DFT results

| Crystal | Symmetry | Case | Method | Magnetic ions' share of the states at the poorer edge of the gap by DMFT, taken as 0 if there is no gap or a wide band sets it [%] |
|---|---|---|---|---|
| MnCoGa | I4mm | double counting: fixed, kelvin: 600 | r2SCAN+DMFT at 600 K with a fixed double counting | 0.00 |
| MnCoAl | I4mm | double counting: fixed, kelvin: 600 | r2SCAN+DMFT at 600 K with a fixed double counting | 0.00 |